Calculated properties

compound  symmetry  case  theory  remark  result
gas-phase ion-pair dissociation e⁻ + GeHI → GeI⁺ + H⁻ + e⁻  -  -  CCSD(T)//ωB97X-D3(BJ)  not checked against measurements  thermochemical onset at 0 K 9.21 eV
layer of N adatoms on the (110) surface of W  -  surface cell area 1.14 nm²  optB88-vdW//rev-vdW-DF2  the surface itself rearranges; a forced packing, past saturation  adsorbate formation energy averaged over the layer, 16.7 nm⁻², with the chemical potential set by N$_{2}$(g) -0.92 eV
non-crystalline SiBCN with 8 atom % H (represented by Si$_{28}$B$_{24}$N$_{54}$C$_{8}$H$_{10}$)  -  one H2O molecule  r²SCAN on r²SCAN+rVV10 geometries  not checked against measurements; the glass is a bond-switching model; for the intact gas, which may also react with the glass  median over 5 cells of the minimum solution energy (relative to the free gas, negative if bound) -0.72 eV
reduced-density amorphous InGaZnO$_{4}$ (ρ = 4.75 g cm⁻³)  -  Ga atom (neighbours O at 1.88, 1.92, 2.00 and 2.01 Å; H at 1.68 Å; nearest metal Zn at 2.77 Å; 1.68 Å from the defect) at interstitial H (charge -1; as H on metal; nearest metals Ga at 1.7 Å, Zn at 1.8 Å, Ga at 3.1 Å, In at 3.4 Å and In at 3.5 Å)  r²SCAN  such values missed their lab check; a learned potential made the glass; usually not the lowest form at this charge  quadrupole interaction constant C_Q of the ⁷¹Ga nucleus 15.8 MHz; quadrupole asymmetry parameter η 0.20
monolayer MoS$_{2}$ + 5.7 F/nm² adsorbed  -  1.40 nm² surface cell  HSE06//r²SCAN+rVV10  a rebuilt layer, which a real surface needn't reach  highest occupied state of the slab relative to the vacuum level -6.62 eV; lowest empty electronic level of the slab, measured from vacuum -5.84 eV
EtNH2 adsorbed on bare NiSi(010), in the setting Pnma, whose b is the shortest axis  -  molecular adsorbate, areal density 0.89 nm⁻²  vdW-DF2  not checked against measurements; the thin slab distorts; the surface is metastable, as it has a lower form  adsorption energy (negative if bound) -1.04 eV
AlSb  F-43m  vacancy on Al's site, charge -3, no free-carrier scattering, 1e20 defects/cm³  r²SCAN + T-matrix and Boltzmann transport  this method missed its lab check on dopants that give free carriers; the defect's scattering is probably a little low; the change in the bonds probably reaches beyond the atoms calculated; a lower structure may have been missed; this charge state may not be the stable one  mode-averaged phonon-defect scattering rate at ν = 0.5 THz 0.21 ns⁻¹; mode-averaged phonon-defect scattering rate at ν = 1 THz 4.5 ns⁻¹; mode-averaged phonon-defect scattering rate at ν = 1.5 THz 45 ns⁻¹; mode-averaged phonon-defect scattering rate at ν = 2 THz 83 ns⁻¹; mode-averaged phonon-defect scattering rate at ν = 3 THz 73 ns⁻¹
bare (0001) face of ruthenium  -  reaction [C3H8N]* + HfCp(NMe2)3 → NMe2* + [C3H8N]Hf(C5H5)(NMe2)2* (HfCp(NMe2)3 = (cyclopentadienyl)tris(dimethylamido)hafnium) at a full inhibitor layer of trimethylamine (bound by NMe3 → C3H8N* + ½ H2; 3.2 per nm²), A = 1.57 nm², P = 10 Pa  transition-state theory on optB88-vdW//r²SCAN+rVV10  not checked against measurements; an unconfirmed saddle; the product can fall back, so it assumes a further step that takes 1 s; with estimated vibrations  log10(net TOF / s⁻¹) at 150 °C, without competing reactions -24.6; log10(net TOF / s⁻¹) at 250 °C, without competing reactions -23.9; log10(net TOF / s⁻¹) at 350 °C, without competing reactions -23.3
fluorinated monoclinic HfO2(-111), with 18.3 F per nm²  -  surface Hf atom (bonded to 4 F and 4 O; 2.2 Å below the adsorbate-free surface's top heavy atom) beside intact adsorbed EtSH, coverage 0.76 per nm²  HSE06 ΔSCF on r²SCAN+rVV10 geometries  its lab check passed, but had no case like this; the surface is metastable, as it has a lower form; a bond of the surface opens; less sure for a transition metal in a compound  E$_{B}$(Hf 4f7/2) − E$_{B}$(substrate Hf 4f7/2) 0.99 eV
4H-silicon carbide  -  native Si interstitial ($\mathrm{Si_{i}}$), ground-state structure at each charge state q  HSE06  not checked against measurements  E(+2/0) - E$_{VBM}$ 2.33 eV; pressure coefficient of the (+2/0) charge transition level with respect to the valence band edge 11 meV/GPa; pressure coefficient of E$_{C}$ − ε(+2/0) -9 meV/GPa
O-site Cl dopant in amorphous InGaZnO (In/Ga/Zn = 5/1/3)  -  E$_{F}$ − E$_{CBM}$ = 0, vs. ½Cl$_{2}$ and ½O$_{2}$  HISS  a learned potential made the glass; not checked against measurements; some sites trap no further electrons  formation energy standard deviation among defect sites, charge +1 0.88 eV
Σ21 (4-21)[11-2] symmetric tilt grain boundary in diamond-cubic Ge  -  -  r²SCAN  -  nearest-neighbour Ge–Ge distance 2.37 Å
C  Fd-3m  interstitial C next to interstitial C, charge +1, C2h symmetry, local vibrational mode: the 2nd highest of 5 found about its light atoms, shared by the defect's C and C  r²SCAN  the defect has a further local mode, which wasn't calculated  Δω$_{harm}$ (¹²C→¹³C at both defect C atoms) -42.5 cm-1
Cu  Fm-3m  in shear on (110) along [1-10], other stresses relaxed  RPBE  -  shear force per unit deformed area at 1.4% shear strain 0.34 GPa; shear force per unit deformed area at 3.5% shear strain 0.82 GPa; shear force per unit deformed area at 7% shear strain 1.50 GPa; shear force per unit deformed area at 10.5% shear strain 1.95 GPa; shear force per unit deformed area at 11.4% shear strain 2.01 GPa; shear force per unit deformed area at 12.2% shear strain 2.06 GPa
polar orthorhombic (Pca2_1) ZrO$_{2}$, Al on 6.25% of cation sites, Gd on 6.25% of cation sites, compensating O vacancies on 3.12% of O sites  -  σ = 0, single SQS configuration, Zr$_{28}$Al$_{2}$Gd$_{2}$O$_{62}$  r²SCAN+rVV10  a more distorted form of the stress-free polar phase is lower  direction-averaged clamped-strain static permittivity 25.5; clamped static relative permittivity along a (long axis) 20.0; static dielectric constant along b at fixed strain 27.2; ε$_{33}$^S (static, polar axis c) 29.2
amorphous SiO$_{2}$ surface with an OH density of 4.1 nm⁻²  -  reaction [C2H3O2]* + HfCp(NMe2)3 → NMe2* + [C2H3O2]Hf(C5H5)(NMe2)2 (HfCp(NMe2)3 = (cyclopentadienyl)tris(dimethylamido)hafnium) at a full inhibitor layer of acetic acid (bound by AcOH + OH* → C2H3O2* + H2O; 3.4 per nm²), 1.45 nm² supercell  rev-vdW-DF2//r²SCAN+rVV10  not checked against measurements; an unconfirmed saddle; one patch of a glass that a learned potential made; the slab has a lower form  apparent barrier (transition state vs. separated reactants) 0.34 eV; surface reaction barrier starting from the adsorbed state 1.04 eV
YF$_{3}$(010) surface  -  ligand transfer F* + AlCl(CH3)2 → CH3* + AlFCl(CH3), which hands CH3 to a top Y atom (originally bonded to 8 F), 1.66 nm² surface cell  r²SCAN+rVV10  -  QTAIM charge of the reacting Y atom in the transition state 2.34 e; QTAIM charge of the reacting F atom in the transition state -0.87 e; QTAIM charge of the reacting Al atom in the transition state 2.50 e; QTAIM charge of the reacting C atom in the transition state -0.47 e
hafnium carbide  Fm$\bar{3}$m  Cu hopping between interstitial positions  HSE06 on r²SCAN geometries  not checked against measurements; a hybrid on so coarse a k-mesh is unreliable in a metal  migration barrier in all three dimensions 1.57 eV
H2 adsorbed on Pt(111)  -  -  rev-vdW-DF2  -  ΔZPVE on adsorption 0.03 eV; sum of net atomic Bader charges over the adsorbate -0.01 e; work function change upon adsorption at one adsorbate per 1.29 nm² -0.04 eV; highest unscaled harmonic adsorbate frequency ω$_{max}$ 4199 cm-1
an isolated pair of neutral I and Ba atoms  -  lowest electronic state found, spin-unrestricted  scalar-relativistic ωB97M-V  unlike r2SCAN's  number of excess majority-spin electrons at a distance of 1.1 Å 1; number of excess majority-spin electrons at a distance of 1.3 Å 1
SnSr  Cmcm  unit cell chosen so that c < a < b  PBEsol + Boltzmann transport with electron-phonon scattering  the same calculation in r2SCAN missed its lab check on Hall coefficients for a constant mean free path; so anisotropic that a polycrystal's value can lie far from the mean  ordinary low-field Hall coefficient R$_{H}$ for B ∥ a at 295 K (negative for electrons) -11.4 ×10⁻¹⁰ m³/C; weak-field ordinary Hall coefficient at 295 K with the magnetic field along the b axis 9.57 ×10⁻¹⁰ m³/C; low-field ordinary R$_{H}$ (295 K, H ∥ c) 2.16 ×10⁻¹⁰ m³/C; ordinary Hall effect (OHE) coefficient averaged over orientations at 295 K (weak field, negative for electrons) 0.100 ×10⁻¹⁰ m³/C
gas-phase reaction IrCl(CO)2 + NH3 → Ir(NH2)(CO)2 + HCl  -  -  ωB97M(2)//PBE0-D3(BJ)  not checked against measurements  reaction enthalpy at 298 K 52.9 kJ/mol
gas-phase dissociative ionization e⁻ + SiH(NEt2)2 → Si(NEt2)2 + H⁺ + 2 e⁻  -  -  ωB97M-V//ωB97X-D3(BJ)  not checked against measurements  thermochemical onset at 0 K 15.23 eV
near-interface Ga dangling bond with three N back-bonds at Si$_{3}$N$_{4}$ on both polar faces of GaN  -  0.6 Å into the GaN from interface 1, the Ga face, (0001), of GaN against Si3N4, total charge 0, reaction: Ga• + H2 → Ga-H + H  HISS  one path at one site in one model; a route with other bond changes is lower; the released atom ends up bonded, not free; an end point may not be fully relaxed; more than one step, with one saddle converged; not checked against measurements  transition-state energy, E$_{TS}$, with the bare neutral dangling bond and H$_{2}$ in the gas phase as the energy zero 1.52 eV